Simulation summary

CsLu4Ga3Hf2O15 (space group P3), (0001) surface
functional: r²SCAN
remark: may be polar
surface energy γ: 0.50 J m-2

Zr₅RuSb₃ (0001) surface (space group P6₃/mcm)
functional: r²SCAN
surface energy γ: 1.29 J m-2

Be₃SiAs₂Se₂ (001) surface (space group P4̄m2)
functional: r²SCAN
surface energy γ: 0.89 J m-2

Mo₂Tc (112̄0) surface (space group P3̄m1)
functional: r2SCAN+rVV10
surface energy γ: 3.22 J m-2